DFT results

When monoclinic In3Al2N5 (Cm, #8) is calculated with r²SCAN+rVV10 (remark: doubtful), the mh* (harmonic average over directions) is 0.932 m_e.

We ran PBEsol on a (100)-oriented surface of monoclinic ZrTiGe2Si2 (C2, #5) (4.4 Å thin film) and found that its theoretical Eg is 0.00 eV.

We ran HSE06@PBE on the (100) surface of SiGe (Ama2) (9.8 Å film, hydrogen-capped) and found that its theoretical min. direct gap is 1.595 eV.

We ran vdW-DF-cx on a (11-20)-oriented surface of niccolite (NiAs) (5.5 Å thin film) and found that its theoretical Eg is 0.00 eV. Measurements on bulk NiAs (niccolite, P63/mmc) find a band gap of 0 eV (metallic, no gap).

When monoclinic SnHf2GeO8 (P2, #3) is calculated with SevenNet-l3i5 (machine-learned potential), the ΔHf is -2.54 eV per atom.

We ran PBE on a (11-20)-oriented surface of rhombohedral InGa2AlAs4 (R3m, #160) (6.2 Å thin film) and found that its VBM depth below vacuum is 5.08 eV.

When Ca2Ni5Zn5 (P-3m1) is calculated with PBEsol, the V/N is 14.7 Å³/atom.

We ran SevenNet-0+D3(BJ) (machine-learned potential) on a two-dimensional structure of hexagonal WS2 (P6_3/mmc, #194) (layer count 1) and found that its cleaving energy is 0.52 J m-2.